Calculated properties

Within r²SCAN, SrPd<sub>2</sub>Al<sub>2</sub> (I4/mmm) is found to have an unscreened Drude plasma energy of 5.94 eV, a smallest eigenvalue of the unscreened plasma frequency tensor of 3.85 eV, a lowest plasmon energy of 12.37 eV, a −Re(ε)/Im(ε) at a wavelength of 633 nm of 2.1, a solar-weighted absorptance of an optically thick sample of 23 % and a luminous transmittance of a 10 nm thick film of 44 %.